V-Mn-Fe-Ga compound VMnFeGa in No. 216, (110) surface plane, slab thickness = 4.0 Å | PET-OMat-S (machine-learned potential) | specific surface energy 1.96 J/m2
MgCd4Te5 (magnesium cadmium telluride) in No. 160, (11-20) surface plane, slab thickness = 4.6 Å | PBEsol+D3 (remark: doubtful: it includes the strain energy of another functional's geometry) | specific surface energy 0.41 J/m2
Au5Cu4Ge (gold copper germanide) in No. 123, (101) surface plane, slab thickness = 12.2 Å | PBEsol | specific surface energy 1.26 J/m2
YScO4 (yttrium scandium oxide) in No. 8, (010) surface plane, slab thickness = 5.3 Å | HISS (remark: doubtful: it includes the strain energy of another functional's geometry) | specific surface energy 1.48 J/m2
RbSbF3Br in P-1, (010) surface, 20.4 Å film | SOGGA (remark: doubtful: it includes the strain energy of another functional's geometry) | specific surface energy 0.16 J/m2
Ir-Co-Ni-Al compound IrCo2Ni2Al5 in No. 99, (110) surface plane, slab thickness = 4.1 Å | PET-OMat-S (machine-learned potential) | specific surface energy 1.84 J/m2
YCuOSe in P4/nmm, (100) surface, 7.7 Å film | r2SCAN+D3(BJ)-ATM | specific surface energy 1.12 J/m2
La5P4Sb (100) in No. 12, slab thickness = 6.2 Å | r2SCAN+SOC (remark: doubtful: it includes the strain energy of another functional's geometry) | specific surface energy 1.50 J/m2
Ti-Ru-Al compound TiRu3Al2 in No. 164, (11-20) surface plane, slab thickness = 8.5 Å | PET-OMat-S (machine-learned potential) | specific surface energy 2.23 J/m2
Ta10Ge7 in P-31m, (10-10) surface, 13.4 Å film | r2SCAN+rVV10+SOC (remark: doubtful: it includes the strain energy of another functional's geometry) | specific surface energy 2.22 J/m2
AuSbTe (110) in No. 15, slab thickness = 4.2 Å | r2SCAN | specific surface energy 0.14 J/m2
BiF3 (bismuth fluoride) in No. 63, (100) surface plane, slab thickness = 9.5 Å | HISS+SOC (remark: doubtful: it includes the strain energy of another functional's geometry) | specific surface energy 0.40 J/m2
Sr-In-Al compound Sr2In2Al in No. 12, (100) surface plane, slab thickness = 10.4 Å | HSE06 (remark: doubtful: it includes the strain energy of another functional's geometry) | specific surface energy 0.88 J/m2
α-PbO2-type SnO2 in Pbcn, (110) surface, 7.3 Å film | rigid-ion Morse (force field) | specific surface energy 1.97 J/m2
NbNiB2 (niobium nickel boride) in No. 62, (001) surface plane, slab thickness = 12.2 Å | PBEsol | specific surface energy 3.29 J/m2
PbSnS2 (lead tin sulfide) in No. 59, (100) surface plane, slab thickness = 8.2 Å | PBEsol | specific surface energy 0.28 J/m2
ScAsTe (010) in No. 62, slab thickness = 9.7 Å | r2SCAN | specific surface energy 0.97 J/m2
Cs2LuAgF6 in Fm-3m, (110) surface, 6.4 Å film | SevenNet-0 (machine-learned potential) | specific surface energy 0.26 J/m2
Mg-Y-Pt-Pd compound Mg3Y3PtPd2 in No. 189, (10-10) surface plane, slab thickness = 19.0 Å | WC (remark: doubtful: it includes the strain energy of another functional's geometry) | specific surface energy 1.36 J/m2
Sr2PdAg in P21/m, (010) surface, 4.6 Å film | HSE06 (remark: doubtful: it includes the strain energy of another functional's geometry) | specific surface energy 0.58 J/m2
Y-Ni-Ga compound Y2Ni2Ga in No. 71, (100) surface plane, slab thickness = 4.1 Å | MACE-MPA-0 (machine-learned potential) | specific surface energy 1.17 J/m2
Pd2TeSe6 (11-20) in No. 162, slab thickness = 10.1 Å | HSE06 (remark: doubtful: it includes the strain energy of another functional's geometry) | specific surface energy -0.09 J/m2
V3PtN (vanadium platinum nitride) in No. 12, (100) surface plane, slab thickness = 8.8 Å | HSE03 (remark: doubtful: it includes the strain energy of another functional's geometry) | specific surface energy 2.70 J/m2
Y2MnAsO8 (100) in No. 119, slab thickness = 10.6 Å | LDA (remark: doubtful: it includes the strain energy of another functional's geometry) | specific surface energy 0.75 J/m2